Simulation summary

GeSnSTe [R3m], +3.6% shear strain between [11-20] and [0001] by HSE06 => calculated electronic band gap 0.55 eV
Cd3Zn2Te5 [R3m, #160] by SevenNet-l3i5 (machine-learned potential) => stiffness matrix element C44 12.36 GPa, Hill-averaged Poisson ratio 0.329, polycrystalline longitudinal sound velocity 3.206 km/s, polycrystalline transverse sound velocity 1.617 km/s, Debye temperature from elastic constants 167.3 K
ZrSnPt2S8 [C2/m, #12] by r2SCAN => formation energy -0.74 eV atom⁻¹
Mo2OsTe4 [P-1, #2] by HSE06 => formation energy -0.34 eV atom⁻¹
Ge2Bi2Se5, 2D sheet by TASK => IP 5.50 eV
HfTiP [P-62m] by PBEsol => density of states within about 0.2 eV of the Fermi energy 0.865 states/eV per atom
RhCo6Pt [P-6m2, #187] by LAK (remark: doubtful: it includes the strain energy of another functional's geometry) => formation energy -0.10 eV atom⁻¹
InAl7P2As6 [Pm, #6] by PBEsol => volume per atom 22.9 Å^3/atom
MnCo4Te6 [R-3, #148], -1% equibiaxial strain in (0001) by HSE06 (remark: not the ground state; doubtful) => volume per atom 21.0 Å^3/atom
Rb2Pt3S4 [Fmmm, #69], -2% equibiaxial strain in (001) by PBEsol => strain energy 5.982 meV per atom, mean biaxial stress (tension positive) -1.906 GPa
TaAu2 [Immm] by r2SCAN => density of states within about 0.2 eV of the Fermi energy 0.365 states/eV per atom, avg. Fermi velocity vF 5.077 10⁵ m/s
Cd5SnS5Te [P3m1, #156] by PBEsol => mass per unit volume 6.121 g/cm3, nearest-neighbor distance averaged over all atoms 2.764 Å, lattice parameter along the a axis 3.918 Å, unit-cell parameter c 19.77 Å, average distance from the Cd site to the atoms in its nearest-neighbour shell 2.747 Å
CsHS [P21/m] by RPA@r2SCAN => formation energy -0.98 eV atom⁻¹ [experiment: CsHS (Pm-3m): formation enthalpy = -263 kJ/mol, or -0.909 eV/atom (298 K)]
BaBiSe2F [P4/nmm, #129], +1% strain applied along the [110] axis by HSE06 => volume per atom 27.3 Å^3/atom
tetragonal ZrO2, sheared by +2.25% between the [001] and [110] axes by rigid-ion Morse (force field) (remark: doubtful) => strain energy 1.934 meV per atom, σ_shear 2.502 GPa
Rh5CoAl6 [Cmmm, #65] by HSE06 => volume per atom 12.8 Å^3/atom
Fe6GeO8 [Fm-3m, #225], under 6 GPa by HSEsol => magnetic moment 0.80 Bohr magnetons per atom
Sc3As2Se [P63/mmc, #194] by LAK => density of states within about 0.4 eV of the Fermi energy 0.307 states/eV per atom
YTi3N4 [P63/mmc] by MACE-MPA-0 (machine-learned potential) => stiffness matrix element C44 157.7 GPa, Hill-averaged Poisson ratio 0.236, polycrystalline longitudinal sound velocity 8.805 km/s, polycrystalline transverse sound velocity 5.176 km/s, Debye temperature from elastic constants 777.5 K
Cd3Zn5S6Te2 [P3m1, #156] by r2SCAN+rVV10+SOC => hole conductivity effective mass (directional harmonic mean) 0.285 m₀
RhAgCuAl5 [P3m1, #156] by MS-PBEl => formation energy -0.36 eV atom⁻¹
Fe12Co3Ni [Pm-3m] by PBEsol+DMFT => maximum long-time d-shell magnetic moment in the paramagnetic phase 2.160 Bohr magnetons, instantaneous d-shell moment (maximum over sites) 2.536 Bohr magnetons
Cs4CdAs2 [R-3m, #166] by HSE06 => Debye temperature from elastic constants 106.7 K
Sc2MoS [R-3m, #166] by r2SCAN => mass per unit volume 4.840 g/cm3, nearest-neighbor distance averaged over all atoms 2.664 Å, lattice parameter along the a axis 3.337 Å, unit-cell parameter c 23.26 Å, average Mo-site bond length (6 nearest neighbors) 2.881 Å
In2GaBNP3 [P1] by r2SCAN => calculated minimum direct energy gap 0.436 eV
LiAlHf2O6 [Pmm2] by r2SCAN => formation energy -3.18 eV atom⁻¹
MgTi2TaO6 [R3, #146], +0.8% equibiaxial strain in (0001) by PBEsol+DMFT => calculated electronic band gap 0.00 eV
Sr2Ca4SeTe5 [C2/m, #12] by PBEsol => hole conductivity effective mass (directional harmonic mean) 0.324 m₀
Hf3Rh5 [Pbam, #55] by PBEsol => calculated electronic band gap 0.00 eV
Fe2Co3Ge [P-3m1] by SevenNet-l3i5 (machine-learned potential) => lowest optical-branch frequency at the BZ center (negative for an imaginary mode) 54.15 1/cm
CoPdFe6Pt2Ni6 [Cm, #8] by PET-OMat-S (machine-learned potential) => lowest optical-branch frequency at the BZ center (negative for an imaginary mode) 107.0 1/cm
Ta3Mo5 [Imm2], +2% biaxial strain in the (100) plane by PET-OMat-S (machine-learned potential) => volume per atom 17.0 Å^3/atom